formula & space group & system & method & remark & result \\
\hline
CdMgS2 & P-6m2 & - & LDA & - & volume 25.1 Å³/atom \\
Ru3Cu & Pmm2 & - & GGA-PBEsol & - & energy of formation 0.24 eV/atom \\
ZnIn2 & I4/mcm & +0.8% axial strain in the [001] direction & GGA-PBE & - & volume 23.1 Å³/atom \\
Bi2FeAlO6 & R3 & (0001) biaxial strain, ε = +2% & PBE+U & not the ground state & largest spin moment on one atom 4.339 μB \\
Ge3SnTi2O9 & P4/mmm & - & GGA-PBEsol & - & energy of formation -1.73 eV/atom \\
Sn4S2Se3Te3 & P3m1 & - & MACE-MPA-0 (machine-learned potential) & doubtful: it includes the strain energy of another functional's geometry & energy of formation -0.24 eV/atom \\
HfZr2CN2 & Imm2 & +3.6% shear deformation between [010] and [100] & revPBE & - & density of states within about 0.2 eV of the Fermi level 0.277 states/eV per atom \\
SrNbO2Te & P4/mmm & - & MACE-MPA-0 (machine-learned potential) & - & elastic constant C44 11.02 GPa; Poisson's ratio (Hill average) 0.318 \\
Ge2Y2Te5 & P-3m1 & +3% biaxial strain in the (0001) plane, other dimensions held & rev-vdW-DF2 & - & energy relative to the unstrained cell 13.59 meV/atom; mean in-plane stress, positive in tension 2.262 GPa \\
CsCl-type lithium auride & Pm-3m & - & LAK & doubtful & mean Fermi velocity 9.646 10⁵ m/s \\
WTaTe4 & - & two-dimensional structure, +0.75% in-plane biaxial strain & MACE-MPA-0 (machine-learned potential) & - & energy relative to the unstrained cell 1.187 meV/atom; mean in-plane stress, positive in tension 0.649 N/m \\
Pd2HgFeO4 & C2/m & - & LDA & - & energy of formation -0.80 eV/atom \\
Cu6CSe & P-6m2 & at 12 GPa & AM05 & - & density of states within about 0.2 eV of the Fermi level 0.197 states/eV per atom \\
SnSi5C6 & P3m1 & at a pressure of 10 GPa & HSE06@PBE & - & calculated smallest direct gap 3.493 eV \\
Ba3VO5 & I4/mcm & - & PBE+U & - & net moment 0.00 μB/atom \\
Y2ScInN4 & Cm & -2.25% [100] uniaxial strain, lateral dimensions fixed & PET-OMAD-S (machine-learned potential) & - & energy relative to the unstrained cell 6.770 meV/atom; uniaxial stress, positive in tension -7.440 GPa \\
Li2SrSnS4 & I-42m & - & r²SCAN & without LO-TO splitting & top optical phonon 365 cm-1 \\
BaSrHf2O6 & Imm2 & at 20 GPa & HSE06+D3(BJ)-ATM & - & calculated band gap 5.69 eV \\
SrCaRu2O6 & I-42m & +3% [100] uniaxial strain, lateral dimensions fixed & GGA-PBE & - & density of states within about 0.2 eV of the Fermi level 0.485 states/eV per atom; spin polarisation near the Fermi level -48.39 %; largest spin moment on one atom 1.349 μB; energy relative to the unstrained cell 7.284 meV/atom; uniaxial stress, positive in tension 6.724 GPa \\
GaB2N2P & P3m1 & at a pressure of 5 GPa & PET-OMat-S (machine-learned potential) & - & volume 9.6 Å³/atom \\
Ge7Sn & P3m1 & -1.5% biaxial strain in the (0001) plane & GGA-PBE & - & energy relative to the unstrained cell 5.115 meV/atom; mean in-plane stress, positive in tension -2.145 GPa \\
Fe3CoB2 & Fmm2 & (010) biaxial strain, ε = -0.8% & LDA & - & net moment 0.84 μB/atom \\
GaBAsSb & R3m & - & GGA-PBE & - & volume 21.1 Å³/atom \\
AlHf2VO8 & I-4 & - & RPBE & - & calculated band gap 1.74 eV \\